VSbO3 (space group Pnma) | r2SCAN+rVV10 | average volume per atom 12 Å³/atom
tetragonal KAlGe2P4 (space group I-4m2) | r2SCAN | average volume per atom 22 Å³/atom
monoclinic ordered CdGa0.5Al0.5AsS (space group P21) | r2SCAN | average volume per atom 24 Å³/atom
hexagonal CsTa13Nb8Si14N42 (space group P-6) | r2SCAN | average volume per atom 13 Å³/atom
monoclinic ordered Ta0.75Nb0.25O5As (space group P21) | r2SCAN | average volume per atom 15 Å³/atom
monoclinic PtBr2F2 (space group P21/c) | rev-vdW-DF2 | average volume per atom 21 Å³/atom
rhombohedral InSn4Te2 (space group R-3m), spin-restricted | r2SCAN | average volume per atom 36 Å³/atom
monoclinic Sc7HfV7O29(CO3) (space group Cm) | HSE06 | average volume per atom 12 Å³/atom